Computed values

Task: estimate the PBEsol on HSE06 geometries result for a Mn substitutional on Si in sinoite (disilicon dinitride oxide) (charge 0, spin 3/2, about C1 symmetry, nucleus: N with 2 Si at 1.73 Å and 1 Mn at 1.81 Å, 1.81 Å from the atom with the most spin).
Answer: isotropic hyperfine parameter A_iso of ¹⁴N -3.03 MHz, nitrogen-14 anisotropic hyperfine parameter (A∥ − a)/2 -1.15 MHz, ¹⁴N NQCC -1.50 MHz and Voronoi atomic spin population ρ 0.026 electrons

Q: What does DD-PBE0 on HSE06 geometries give for a Ge substitutional on Al paired with a N vacancy in wurtzite aluminium nitride [P63mc, no. 186] (charge -3, spin 1/2, about Cs symmetry, nucleus: N with 3 Al at 1.79 to 1.81 Å, 2.72 Å from the atom with the most spin, mean of 2 alike)?
A: The isotropic hyperfine parameter A_iso of ¹⁴N is 23.1 MHz, the nitrogen-14 anisotropic hyperfine parameter (A∥ − a)/2 is 4.62 MHz, the ¹⁴N NQCC is 0.29 MHz and the Voronoi atomic spin population ρ is 0.094 electrons.

Task: estimate the DD-PBE0 on HSE06 geometries result for a B antisite on the N site in c-boron nitride (charge 0, spin 1, about Cs symmetry, nucleus: N with 4 B at 1.54 to 1.58 Å, 2.57 Å from the atom with the most spin, mean of 2 alike) (remark: the ground state is unsure).
Answer: isotropic hyperfine parameter A_iso of ¹⁴N 4.25 MHz, nitrogen-14 anisotropic hyperfine parameter (A∥ − a)/2 1.51 MHz, ¹⁴N NQCC -0.26 MHz and Voronoi atomic spin population ρ 0.049 electrons

Q: What does PBEsol on HSE06 geometries give for Cd on Ga's site next to Cd on Ga's site in wurtzite GaN [P63mc] (charge -1, spin 1/2, about Cs symmetry, nucleus: N with 3 Ga at 1.90 to 1.92 Å and 1 Cd at 2.17 Å, 3.32 Å from the atom with the most spin)?
A: The isotropic hyperfine parameter A_iso of ¹⁴N is 5.93 MHz, the nitrogen-14 anisotropic hyperfine parameter (A∥ − a)/2 is 5.71 MHz and the Voronoi atomic spin population ρ is 0.115 electrons.

Q: What does r²SCAN on HSE06 geometries give for a Tc substitutional on Si in beta-trisilicon tetranitride (charge 0, spin 1/2, about Cs symmetry, nucleus: N with 2 Si at 1.70 to 1.72 Å and 1 Tc at 1.87 Å, 1.87 Å from the atom with the most spin) (remark: in a test radical the isotropic part was over 25% off the all-electron value)?
A: The isotropic hyperfine parameter A_iso of ¹⁴N is -2.26 MHz and the nitrogen-14 anisotropic hyperfine parameter (A∥ − a)/2 is -0.56 MHz.